First-principles data

elementary step SiHOC(CH3)(CHC(CH3)(O))* → SiOC(CH3)(CHC(CH3)(O))* + H* over the Ru(10-11) slab by RPBE//rev-vdW-DF2 (remark: not checked against measurements) -> reaction energy (each species adsorbed separately) -0.61 eV
clean AlN(10-10) surface, C atom (in C12H10Co2O6; bonded to O and Co; one of 3 alike) of reacted dicobalt hexacarbonyl tert-butylacetylene (rearranged), surface coverage 0.59 nm⁻² by r²SCAN on r²SCAN+rVV10 geometries (remark: other products may be lower; less sure, as electrons probably drifted into a level that the hole pulls down) -> Bader charge of C (with the core hole, counting its charge) 0.46 e, adsorbate's gain of Bader electrons with the core hole (which overstates the charge transfer) 0.36
the reaction Ir(MeCp)(chd)* → Ir(chd)* + (MeCp)* on Ir(211) precovered with 7.7 NH per nm², 1.82 nm² cell, chd: 1,3-cyclohexadiene by harmonic transition-state theory on r²SCAN+rVV10//rev-vdW-DF2 (remark: the same calculation in rev-vdW-DF2 missed its lab check on clean surfaces' barriers; an adsorbate's ring lies on the surface, and has nearly left its metal; the barrier may be far too high, as the path may not begin at the reactant's lowest pose; may be too fast, as any rise to the separated fragments isn't counted) -> log10 of the forward rate constant in s⁻¹ (200 °C) 7.2, log10 of the forward rate constant in s⁻¹ (300 °C) 8.2, log10 of the forward rate constant in s⁻¹ (400 °C) 8.9
alpha-Al2O3 in R-3c, interstitial Ni, charge -1, spin 1/2, about C1 symmetry, nucleus: Al with 6 O at 1.91 to 2.01 Å and 1 Ni at 2.22 Å, 2.22 Å from the atom with the most spin by r²SCAN on HSE06 geometries (remark: this charge is never the stable one) -> quadrupole coupling eQVzz/h of ²⁷Al -7.15 MHz, net spin on the atom (in its Voronoi cell) 0.056 electrons